An Al_Si center (next to 4 Si) in ordered Sn₀.₁₂₅Ge₀.₂₅Si₀.₆₂₅ in I4̄2m, no. 121 (sublattice concentration 1/25) was studied in GGA-PBEsol, where its substitution energy E_sub equals 0.82 eV.
Cd substituting for In (site 5 of 6) in In6Al2P5Sb3 in Pm (1 in 12) was studied in r²SCAN+rVV10, where its substitution energy E_sub equals 0.36 eV.
A P_Si center (site 2 of 4) in Sn₂Si₂Ge₃ in Cm, no. 8 (sublattice concentration 1/12) was studied in GGA-PBEsol (remark: doubtful), where its substitution energy E_sub equals 0.08 eV.
Within GGA-PBEsol, an Al_Zn center (site 3 of 3) in Ba₂PdZn₄Ge₃ in C222, no. 21 (sublattice concentration 1/12) (remark: doubtful) is found to have a substitution energy E_sub of -0.28 eV.